Calculated properties

formula	symmetry	case	functional	electron band mass [m0]
villiaumite (NaF)	-	under biaxial strain of -0.8% in the (001) plane	PBEsol+D3(BJ)	0.56
NaInHfF6	P312, trigonal	under biaxial strain of +1% in the (10-10) plane	PBEsol	0.72
zinc-blende BeTe	-	+2.4% [110] uniaxial strain, lateral dimensions fixed	GAM	0.42
B7NP6	I-4m2, tetragonal	(001) biaxial strain, ε∥ = +3%, ε⊥ = 0	PBEsol	0.33